Simulation summary

orthorhombic ordered Sn0.125Si0.875 (No. 25), pressure: 2 GPa; GFN1-xTB (tight binding); volume 22.4 Å³ per atom